DFT results

Within r2SCAN, monoclinic Zr$_{3}$TiMo$_{2}$N$_{6}$ (space group C2/m) is found to have a lattice constant a of 15.75 Å, a lattice constant b of 3.053 Å, a lattice constant c of 5.639 Å, a density of 7.318 g/cm³, a mean distance to the nearest neighbour of 2.180 Å and a β of the conventional cell of 90.19 °.
monoclinic Cd$_{2}$Hg$_{2}$SeTe$_{2}$S (space group Cm) was studied in r2SCAN, where its density equals 6.581 g/cm³, its mean distance to the nearest neighbour equals 2.666 Å, its lattice constant a equals 30.11 Å, its lattice constant b equals 4.459 Å, its lattice constant c equals 7.717 Å and its β of the conventional cell equals 104.8 °.
A (101) slab of tetragonal SrRhGa (space group P4/nmm) (11.2 Å thick layer) was studied in r2SCAN, where its work function equals 3.81 eV.
Within PBEsol+DMFT, the (100) surface of Co3Pt4Ni (space group I4/mmm) (5.7 Å film) is found to have a largest lasting moment of a d shell in the paramagnet of 1.885 μB and a largest instantaneous moment of a d shell of 2.011 μB.